Calculated properties

With optB88-vdW//rev-vdW-DF2, we obtain for the elementary step NH3* → NH2* + H* on PF3-covered Ru(0001) with 2.9 preadsorbed PF3 per nm² (1.02 nm² cell) (remark: the same calculation in rev-vdW-DF2 missed its lab check on clean surfaces' barriers; any barrier to entering the layer is left out) a TS energy vs. gas-phase reactant of -0.05 eV.
With RPBE//rev-vdW-DF2, we obtain for the reaction RhCp(CO)2* → RhCp(CO)* + CO* on Rh(211) precovered with 7.9 O per nm² (1.78 nm² cell) (remark: the barrier may be too high, as the path starts above the reactants' lowest state; the layer rearranges into a higher form than its reference, and a lower one may exist) a TS energy vs. gas-phase reactant of 1.07 eV and a change in apparent activation energy relative to the clean surface, both measured from the gas phase of 3.52 eV.
Calculations on the elementary step MoF5* → MoF4* + F* on CO-covered Mo(110) with 10.7 preadsorbed CO per nm² (1.12 nm² cell) with rev-vdW-DF2 (remark: this method missed its lab check on clean surfaces' barriers; any barrier to entering the layer is left out) yield a TS energy vs. gas-phase reactant of -1.09 eV.